| formula | symmetry | functional | remark | result |
|---|---|---|---|---|
| CuIr<sub>2</sub>O<sub>5</sub> | Pmma, No. 51 | DFT-r2SCAN | - | magnetic moment 0.02 μB/atom |
| Th<sub>3</sub>BiSb<sub>3</sub>(13-41) surface | R3c, No. 161 | r2SCAN+rVV10 | may be polar | surface energy 1.15 J m⁻² |